First-principles data

According to PBEsol, the polar Pca2₁ phase of HfO2 with 6.25 cat.% Sc and compensating vacancies on 1.56% of O sites ((001) film at -2% biaxial strain, one quasi-random Hf30Sc2O63 cell, uniform polarization reversal with oxygen crossing the cation planes, through Pbcm) (remark: not checked against measurements) has a ferroelectric switching energy barrier of 142.6 meV per formula unit, a relative energy of the reversed state (initial state = 0, dopants not redistributed) of 1.7 meV per formula unit and a spontaneous polarization P_s (half the switched charge along c) of 66.5 μC/cm².
At the r2SCAN level, polar orthorhombic (Pca21) Hf0.5Zr0.5O2 with uncompensated vacancies on 3.12% of the O sites ((111) film at 0% biaxial strain, one quasi-random Hf16Zr16O62 cell, uniform polarization reversal with oxygen crossing the cation planes, through Pbcm) (remark: not checked against measurements) shows a ferroelectric switching energy barrier of 149.3 meV per formula unit, a relative energy of the reversed state (initial state = 0, dopants not redistributed) of 0.8 meV per formula unit and a spontaneous polarization P_s (half the switched charge along c) of 66.9 μC/cm².
According to r2SCAN, polar orthorhombic (Pca21) Hf0.5Zr0.5O2 with Y on 12.5% of the cation sites and F on 6.25% of the anion sites (stress-free, one quasi-random Hf14Zr14Y4O60F4 cell, uniform polarization reversal with oxygen crossing the cation planes, through Pbcm) (remark: not checked against measurements) has a ferroelectric switching energy barrier of 151.6 meV per formula unit, a relative energy of the reversed state (initial state = 0, dopants not redistributed) of 6.2 meV per formula unit and a spontaneous polarization P_s (half the switched charge along c) of 65.1 μC/cm².
At the PBEsol level, Pca2₁ ZrO2 with an uncompensated oxygen-vacancy concentration of 3.12% of the O sublattice ((001) film at -2% biaxial strain, Zr32O62 cell, uniform polarization reversal through the tetragonal structure) (remark: not checked against measurements) shows a ferroelectric switching energy barrier of 42.7 meV per formula unit, a relative energy of the reversed state (initial state = 0, dopants not redistributed) of 0.2 meV per formula unit and a spontaneous polarization P_s (half the switched charge along c) of 62.5 μC/cm².